First-principles data

* trigonal In2CO (No. 156), (11-20) slab, t_film = 3.7 Å: PBEsol (remark: doubtful: it includes the strain energy of another functional's geometry) specific surface energy 0.90 J/m2
* hexagonal ZrSiC2 (No. 186), (10-10) slab, t_film = 14.3 Å: PBE (remark: doubtful: it includes the strain energy of another functional's geometry) specific surface energy 0.87 J/m2
* NiSbS (P213), (001) surface, 5.9 Å film: MACE-MPA-0 (machine-learned potential) specific surface energy 0.49 J/m2
* rhombohedral ordered ZnS0.5Se0.5 (No. 160), (11-20) slab, t_film = 7.8 Å: PW91 (remark: doubtful: it includes the strain energy of another functional's geometry) specific surface energy 0.34 J/m2
* orthorhombic NbPt2Al3 (No. 26), (110) slab, t_film = 3.7 Å: PBEsol (remark: doubtful: it includes the strain energy of another functional's geometry) specific surface energy 1.87 J/m2
* orthorhombic Ta2O5 (No. 59), (010) slab, t_film = 19.7 Å: PBE specific surface energy 0.60 J/m2
* orthorhombic BaSn (No. 63), (001) slab, t_film = 14.2 Å: PBE specific surface energy 0.48 J/m2
* TiPdSi2 (Pmn21), (100) surface, 3.9 Å film: PBEsol specific surface energy 1.47 J/m2